[r2SCAN] NbRh3B (Pm-3m, No. 221): site magnetic moment (max.) = 0.75 μ_B, magnetisation μ0M = 0.17 T, magnitude of the spin polarization at the Fermi level = 92 %, E(lowest non-FM order) − E(FM) = 0.0 meV per magnetic atom
[r2SCAN+U+rVV10] K2CuMnBr6 (P21/c, No. 14): net spin moment = 0.40 μB per atom
[HSE06] Si7B6O23 (Ima2, No. 46): enthalpy of formation = -2.72 eV per atom
[r2SCAN] DyIrSn (P-62m, No. 189) (remark: 4f moments left out): net spin moment = 0.00 μB per atom
[r2SCAN] MgPd2Ag (I4/mmm, No. 139): mass per unit volume = 9.03 g/cm^3, energy above the convex hull of competing phases = 9 meV/atom, cohesive energy = 3.63 eV per atom, N(EF) = 0.24 per eV per atom
[r2SCAN] NbCoCuAl4 (P4/mmm, No. 123): V/N = 14.6 Å3/atom
[r2SCAN] Bi2GeTeO8 (P-1, No. 2): enthalpy of formation = -1.38 eV per atom
[DD-r2SCANH] BePO3F (P3m1, No. 156): theoretical energy gap = 12.32 eV
[r2SCAN+rVV10] CaLa2Te4 (I-42d): enthalpy of formation = -1.88 eV per atom
[the learned potential PET-OMATPES, at its own relaxed structure and not DFT's] CoBeB (Pnma, No. 62): V0 (MLIP-relaxed structure) = 7.44 Å3/atom, E_f (MLIP energies, MLIP-relaxed geometries) = -0.253 eV per atom, ML-potential decomposition energy (negative if stable, all structures relaxed with the same potential) = 20 meV/atom
[r2SCAN+rVV10] Th2AsTeCl3 (Cmcm, No. 63): net spin moment = 0.00 μB per atom
[HSE06] Ra2ThTiO6 (Fm-3m, No. 225): theoretical direct band gap = 4.46 eV